1. isolated neutral Cl–Zn diatomic system, lowest state found, referenced to the free atoms: scalar-relativistic CCSD(T) (remark: not checked against measurements) interatomic potential at 0.2 Å 9616.1 eV, interatomic potential at 0.25 Å 5981.7 eV, interatomic potential at 0.3 Å 3858.1 eV, interatomic potential at 0.35 Å 2592.6 eV, interatomic potential at 0.4 Å 1819.0 eV, interatomic potential at 0.45 Å 1326.7 eV
2. isolated neutral H–Ca diatomic system, lowest state found, referenced to the free atoms: scalar-relativistic CCSD(T) (remark: not checked against measurements) interatomic potential at 0.25 Å 352.0 eV, interatomic potential at 0.3 Å 248.4 eV, interatomic potential at 0.35 Å 179.0 eV, interatomic potential at 0.4 Å 130.8 eV, interatomic potential at 0.45 Å 96.87 eV, interatomic potential at 0.5 Å 72.73 eV